Computed values

At the PBEsol on HSE06 geometries level, the N–vacancy pair in alpha-Ge (at the measured lattice, charge -2, spin 1/2, about Cs symmetry, nucleus: Ge with 4 Ge at 2.45 to 2.47 Å, 4.32 Å from the atom with the most spin, mean of 2 alike) (remark: probably depends on the cell's size; sensitive to the k-mesh; the isotropic part lacks core polarization) shows an isotropic ⁷³Ge hyperfine constant of -4.11 MHz and a b(⁷³Ge) (hyperfine tensor with A∥ = a + 2b) of -0.90 MHz. At the r2SCAN on HSE06 geometries level, a Ga-for-Ge substitution paired with a Si-for-Ge substitution in argutite (GeO<sub>2</sub>) (charge 0, spin 1/2, about Cs symmetry, nucleus: Ge with 6 O at 1.88 to 1.93 Å, 4.29 Å from the atom with the most spin) (remark: the isotropic part lacks core polarization) shows an isotropic ⁷³Ge hyperfine constant of 1.51 MHz and a b(⁷³Ge) (hyperfine tensor with A∥ = a + 2b) of 0.02 MHz.